Crystal; Symmetry; System; Functional; Remark; Surface energy [J/m2]
CdHgZnTe3; Imm2; (010) surface, 9.0 Å film; GGA-PBEsol; -; 0.25
CuAl(110) surface; P4/mmm, tetragonal; d_slab = 6.2 Å; GGA-PBE; -; 1.14
rocksalt titanium(III) nitride(001) surface; -; d_slab = 12.6 Å; MEAM (force field); -; 1.77
RuNiSi4; P4/mmm; (101) surface, 12.7 Å film; r²SCAN; doubtful: it includes the strain energy of another functional's geometry; 1.07
LaIn3(111) surface; Pm-3m, cubic; d_slab = 8.3 Å; PBE+D3(BJ); doubtful: it includes the strain energy of another functional's geometry; 0.99
mercury(II) sulfide (HgS); P63mc, hexagonal; (10-10) surface, d_slab = 7.4 Å; LDA; -; 0.43
magnesium orthostannate (Mg2SnO4); Pbam, orthorhombic; (010) surface, d_slab = 9.8 Å; GGA-PBE; doubtful: it includes the strain energy of another functional's geometry; 1.27
RuAl2N3(010) surface; Pmmn, orthorhombic; d_slab = 6.2 Å; GGA-PBEsol; -; 1.41
sodium thallide (NaTl); Fd-3m, cubic; (001) surface, d_slab = 11.2 Å; WC; doubtful: it includes the strain energy of another functional's geometry; 0.40
TaNb2P3(010) surface; Cc, monoclinic; d_slab = 14.1 Å; GGA-PBEsol; -; 2.62
NiPtGeSi; Pmn21; (100) surface, 3.6 Å film; MACE-MPA-0 (machine-learned potential); -; 1.10
TiW2(100) surface; Fmmm, orthorhombic; d_slab = 9.5 Å; GGA-PBE; -; 3.08